layered perovskite RbLaNb₂O₇ in No. 74 was studied in r2SCAN+rVV10, where its enthalpy of formation equals -3.14 eV atom⁻¹.
cubic Sc₄Te₃ in No. 220 was studied in r2SCAN, where its enthalpy of formation equals -1.07 eV atom⁻¹.
hexagonal Ni₆ZnSb in No. 187 was studied in r2SCAN, where its enthalpy of formation equals -0.10 eV atom⁻¹.
rhombohedral ScCr(BO₃)₂ in No. 148 was studied in r2SCAN, where its enthalpy of formation equals -2.90 eV atom⁻¹.
Within r2SCAN, MgCdTe2 in P-4m2 is found to have an enthalpy of formation of -0.81 eV atom⁻¹.
Zr10Sn3Sb3 in P-62m was studied in r2SCAN, where its enthalpy of formation equals -0.71 eV atom⁻¹.
Within r2SCAN, hexagonal Zr₄CuAl in No. 187 is found to have an enthalpy of formation of -0.18 eV atom⁻¹.
Within r2SCAN+U, tetragonal CuCdF₄ in No. 140 is found to have an enthalpy of formation of -2.20 eV atom⁻¹.
Within r2SCAN, tetragonal ReAlGe in No. 107 is found to have an enthalpy of formation of -0.26 eV atom⁻¹.
Within r2SCAN, LuYGa6 in P63/mmc is found to have an enthalpy of formation of -0.52 eV atom⁻¹.
tetragonal PbHo₅Te₄ in No. 87 was studied in r2SCAN+rVV10, where its enthalpy of formation equals -1.40 eV atom⁻¹.
Zr2NbSi2 in P4/mbm was studied in r2SCAN, where its enthalpy of formation equals -0.91 eV atom⁻¹.
LiIn3Sb2Te2 in P-4m2 was studied in r2SCAN+rVV10, where its enthalpy of formation equals -0.47 eV atom⁻¹.
hexagonal Bi₂Ta₃S₆ in No. 193 was studied in r2SCAN+rVV10, where its enthalpy of formation equals -1.03 eV atom⁻¹.
monoclinic Na₃YSi₆O₁₅ in No. 12 was studied in r2SCAN, where its enthalpy of formation equals -2.98 eV atom⁻¹.
Within r2SCAN+D4, hexagonal Au₂Sb₃ in No. 194 is found to have an enthalpy of formation of -0.02 eV atom⁻¹.
tetragonal TiPd₂Al₃ in No. 123 was studied in r2SCAN, where its enthalpy of formation equals -0.75 eV atom⁻¹.
tetragonal Nd(HCO₂)(SO₄)·H₂O in No. 76 was studied in r2SCAN, where its enthalpy of formation equals -1.77 eV atom⁻¹.
Experiment gives Co2SiO4 (Pnma) a formation enthalpy of -336.2 kcal/mol (298 K). olivine cobalt orthosilicate was studied in r2SCAN, where its enthalpy of formation equals -1.93 eV atom⁻¹.
As measured, AgGaSe2 (I-42d) has a formation enthalpy of -239.4 kJ/mol (298 K, EMF). Within HSEsol, chalcopyrite AgGaSe2 in I-42d is found to have an enthalpy of formation of -0.56 eV atom⁻¹.
orthorhombic SrLaAlO₄ (strontium lanthanum aluminate) in No. 63 was studied in HSE06, where its enthalpy of formation equals -3.25 eV atom⁻¹.
Within r2SCAN+D4, tetradymite Bi₂Te₂S is found to have an enthalpy of formation of -0.34 eV atom⁻¹.
SmSc(BO3)2 in R-3 was studied in HSE06, where its enthalpy of formation equals -3.18 eV atom⁻¹.
Within r2SCANh, calcite-type indium borate in No. 167 is found to have an enthalpy of formation of -2.31 eV atom⁻¹.